Computed values

HgZnSe2 (P3m1), +2% biaxial strain in the (0001) plane by r²SCAN (remark: doubtful: the gap is so narrow that the bands may be crossed or inverted) => calculated band gap 0.0 eV
GeSSe, isolated sheet by r2SCAN+rVV10 (remark: doubtful) => ionization energy 6.0 eV